Computed values

With PET-OMat-S (machine-learned potential), we obtain for PtPdNi2Ge4 [Pm] a G_Hill of 47.48 GPa, a Young's modulus (Voigt–Reuss–Hill average) of 126.9 GPa, an isotropic Poisson ratio (VRH) of 0.336, a polycrystalline P-wave velocity of 4.463 km/s, a polycrystalline transverse sound velocity of 2.219 km/s and a Debye temperature (elastic) of 298.8 K.

Calculations on ordered Ga0.5Al0.5Sb [P3m1] with LDA yield a G_Hill of 30.59 GPa, a Young's modulus (Voigt–Reuss–Hill average) of 77.55 GPa, a stiffness matrix element C11 of 100.9 GPa, a stiffness matrix element C12 of 37.49 GPa and a stiffness matrix element C13 of 26.55 GPa.

Calculations on ordered In0.5Ga0.5As0.75Sb0.25 [Cm] with SevenNet-l3i5 (machine-learned potential) yield a G_Hill of 21.81 GPa, a Young's modulus (Voigt–Reuss–Hill average) of 56.83 GPa, an isotropic Poisson ratio (VRH) of 0.302, a HV (empirical estimate) of 3.294 GPa, a polycrystalline P-wave velocity of 3.821 km/s and a polycrystalline transverse sound velocity of 2.033 km/s.

With r2SCAN, we obtain for elemental silicon-III (remark: doubtful) a G_Hill of 76.54 GPa, a Young's modulus (Voigt–Reuss–Hill average) of 180.0 GPa, an isotropic Poisson ratio (VRH) of 0.176, a HV (empirical estimate) of 11.56 GPa, a polycrystalline P-wave velocity of 8.756 km/s and a polycrystalline transverse sound velocity of 5.490 km/s. As measured, Si (Fd-3m) has a shear modulus of 66.2 GPa, a Young's modulus of 170 GPa (single crystal, bulk value), a Poisson's ratio of 0.279, a microindentation hardness of 1100 kgf/mm² (293 K, as cast) and a longitudinal speed of sound of 8429 m/s. As measured, Si (cubic, Fd-3m) has a transverse speed of sound of 5.344 km/s (0 K).

With PBE, we obtain for SnGe [P63mc] a G_Hill of 29.40 GPa, a Young's modulus (Voigt–Reuss–Hill average) of 72.68 GPa, a stiffness matrix element C11 of 88.75 GPa, a stiffness matrix element C12 of 28.90 GPa, a stiffness matrix element C13 of 18.54 GPa and a stiffness matrix element C33 of 103.5 GPa.

Calculations on IrCu4Al7 [Pmmm] with MACE-MPA-0 (machine-learned potential) yield a G_Hill of 51.75 GPa and a Young's modulus (Voigt–Reuss–Hill average) of 134.3 GPa.

With MACE-MPA-0 (machine-learned potential), we obtain for Fe5Pt2Ni4Ag [Pmm2] a G_Hill of 77.69 GPa, a Young's modulus (Voigt–Reuss–Hill average) of 204.1 GPa, an isotropic Poisson ratio (VRH) of 0.314, a polycrystalline P-wave velocity of 5.124 km/s, a polycrystalline transverse sound velocity of 2.671 km/s and a Debye temperature (elastic) of 379.8 K.

Calculations on ZrCrSb2 [P-3m1] with SevenNet-l3i5 (machine-learned potential) (remark: not the ground state) yield a G_Hill of 28.76 GPa, a Young's modulus (Voigt–Reuss–Hill average) of 74.76 GPa, a stiffness matrix element C11 of 93.13 GPa, a stiffness matrix element C12 of 57.75 GPa, a stiffness matrix element C13 of 50.88 GPa and a stiffness matrix element C33 of 67.28 GPa.